DFT results

At the HSE06 hybrid DFT level, the Al_C-v_C complex in diamond (C) (charge 0, spin 1/2, about Cs symmetry, nucleus: C with 3 C at 1.50 to 1.52 Å and 1 Al at 2.02 Å, 3.0 Å from the atom with the most spin, mean of 2 alike) shows a principal ¹³C hyperfine coupling constant of smallest magnitude of -22.9 MHz, an intermediate-magnitude principal value of the ¹³C hyperfine tensor of -23.9 MHz, an A(¹³C) principal value (largest in magnitude) of -71.1 MHz and a core contribution to A_iso(¹³C) of 17.7 MHz.
According to HSE06 hybrid DFT, B on C's site next to S on C's site in 4H-SiC [P63mc] (4H polytype, charge 0, spin 1/2, on the hexagonal site of C and the quasi-cubic site of C, about C1 symmetry, nucleus: C with 4 Si at 1.84 to 1.90 Å, 1.84 Å from the atom with the most spin) (remark: probably depends on the cell's size; rough, as it's sensitive to the k-mesh) has a principal ¹³C hyperfine coupling constant of smallest magnitude of 27.9 MHz, an intermediate-magnitude principal value of the ¹³C hyperfine tensor of 28.3 MHz, an A(¹³C) principal value (largest in magnitude) of 32.4 MHz and a core contribution to A_iso(¹³C) of -0.06 MHz.